First-principles data

## amorphous form of InGaZnO4, O atom (bonded to 3 Ga; 3.76 Å from the defect) at an O vacancy holding one H (charge -1; as H on metal; the missing O was bonded to 3 In and 1 Ga; nearest metals Ga at 2.0 Å, Ga at 2.2 Å, In at 2.3 Å, In at 2.3 Å and In at 2.9 Å)
HSE06 on r2SCAN geometries results
remark: such values missed their lab check; a learned potential made the glass; metals trap two of the electrons, and in HSE06 such forms are almost never as stable as charge +1; includes a lasting rearrangement of the glass
¹⁷O NMR quadrupolar coupling parameter C_Q: 6.07 MHz